Calculated properties

Ti4Si3Ge (Pmmm), +2% biaxial strain in the (010) plane
functional: GGA-PBEsol
mean density of states in a window of roughly ±0.4 eV centred on EF: 0.591 states/eV per atom
⟨σ∥⟩ (tension positive): 3.781 GPa

In5GaBi6 (P-4m2), +0.75% biaxial strain in the (100) plane
functional: GGA-PBEsol
remark: doubtful
mean density of states in a window of roughly ±0.4 eV centred on EF: 0.270 states/eV per atom
strain energy Es: 0.440 meV per atom

ScSe (P-3m1)
functional: LDA
mean density of states in a window of roughly ±0.4 eV centred on EF: 0.469 states/eV per atom

GeBiTe2 (P2/m), P2/m order with 67% unlike pairs
functional: GGA-PBEsol
mean density of states in a window of roughly ±0.4 eV centred on EF: 0.441 states/eV per atom
relative energy E_rel (reference: R-3m ordering): 41.70 meV per atom

Au8 S1 Se6 W1 (P3m1, no. 156)
functional: rVV10
mean density of states in a window of roughly ±0.4 eV centred on EF: 0.711 states/eV per atom

zirconium tantalum carbide (ZrTaC2) (Pmm2, no. 25)
functional: GGA-PBE
mean density of states in a window of roughly ±0.4 eV centred on EF: 0.271 states/eV per atom

C3 Mo1 N3 Ta5 (P3m1, no. 156), ε_[11-20] = +2%, uniaxial
functional: TPSS
mean density of states in a window of roughly ±0.4 eV centred on EF: 0.358 states/eV per atom

titanium tungsten niobium sulfide (TiW2NbS8) (P3m1, no. 156), ε_biax = +1% in the (0001) plane
functional: PBE+D3(BJ)
mean density of states in a window of roughly ±0.4 eV centred on EF: 0.305 states/eV per atom
strain energy Es: 2.618 meV per atom
⟨σ∥⟩ (tension positive): 2.532 GPa

Ge2 Nb1 O8 Zr1 (Pmm2, no. 25)
functional: LDA
remark: doubtful
mean density of states in a window of roughly ±0.4 eV centred on EF: 0.198 states/eV per atom

HfZrAs4 (Pmn21), +1.5% biaxial strain in the (100) plane
functional: GGA-PBE
mean density of states in a window of roughly ±0.4 eV centred on EF: 0.171 states/eV per atom

Au1 Fe1 O1 S1 (Cmme, no. 67)
functional: GGA-PBE
mean density of states in a window of roughly ±0.4 eV centred on EF: 0.666 states/eV per atom
maximum spin magnetic moment on a single atom: 3.267 μB

NiAg11Sn3Sb (Pm), -3% biaxial strain in the (100) plane, other dimensions held
functional: GGA-PBEsol
mean density of states in a window of roughly ±0.4 eV centred on EF: 0.297 states/eV per atom
strain energy Es: 25.52 meV per atom
⟨σ∥⟩ (tension positive): -8.361 GPa

O7 Te1 Zr4 (Pmm2, no. 25), ε_[010] = +2.4%, uniaxial
functional: GGA-PBEsol
mean density of states in a window of roughly ±0.4 eV centred on EF: 0.069 states/eV per atom
strain energy Es: 4.110 meV per atom
axial stress under uniaxial loading (tensile positive): 3.123 GPa

aluminum hafnium zirconium carbide (Al4HfZrC5) (R3m, no. 160), ε_biax = +1% in the (0001) plane
functional: GGA-PBEsol
mean density of states in a window of roughly ±0.4 eV centred on EF: 0.167 states/eV per atom
strain energy Es: 3.393 meV per atom
⟨σ∥⟩ (tension positive): 4.595 GPa

intermetallic CoAg2Al2 (R-3m, no. 166), NM calculation
functional: LAK
mean density of states in a window of roughly ±0.4 eV centred on EF: 0.570 states/eV per atom

Cr2 Cu1 S2 Te2 (Cm, no. 8), ε_biax = -2.25% in the (100) plane
functional: r²SCAN
mean density of states in a window of roughly ±0.4 eV centred on EF: 0.267 states/eV per atom
degree of spin polarisation around EF: 40.17 %
maximum spin magnetic moment on a single atom: 3.020 μB

manganese cobalt sulfide (MnCoS) (F-43m, no. 216)
functional: revPBE
mean density of states in a window of roughly ±0.4 eV centred on EF: 0.639 states/eV per atom
degree of spin polarisation around EF: 94.98 %
maximum spin magnetic moment on a single atom: 3.260 μB

ordered Ta0.75Nb0.25S2 (Pmm2, no. 25), ε_biax = +0.5% in the (010) plane
functional: optB88-vdW
remark: doubtful
mean density of states in a window of roughly ±0.4 eV centred on EF: 0.633 states/eV per atom

As1 Ga3 N1 Sb1 (P3m1, no. 156)
functional: r²SCAN
mean density of states in a window of roughly ±0.4 eV centred on EF: 0.109 states/eV per atom

ordered Ga1.5Sc0.5BN3 (P3m1, no. 156)
functional: rev-vdW-DF2
mean density of states in a window of roughly ±0.4 eV centred on EF: 0.253 states/eV per atom

indium copper oxide (In3Cu5O4) (C2/m, no. 12)
functional: GGA-PBEsol
mean density of states in a window of roughly ±0.4 eV centred on EF: 0.101 states/eV per atom

rubidium iron oxide (RbFe2O6) (Fd-3m, no. 227), lattice fixed to that of RbOs2O6
functional: GGA-PBEsol
mean density of states in a window of roughly ±0.4 eV centred on EF: 0.456 states/eV per atom
degree of spin polarisation around EF: -55.27 %
maximum spin magnetic moment on a single atom: 2.127 μB

Nb8C3N5 (Amm2), +1.5% uniaxial strain along [010]
functional: LDA
mean density of states in a window of roughly ±0.4 eV centred on EF: 0.426 states/eV per atom

Ge2 Pb1 Sn1 Te5 (P3m1, no. 156), P3m1-ordered, unlike-pair fraction 30%
functional: GGA-PBE
mean density of states in a window of roughly ±0.4 eV centred on EF: 0.492 states/eV per atom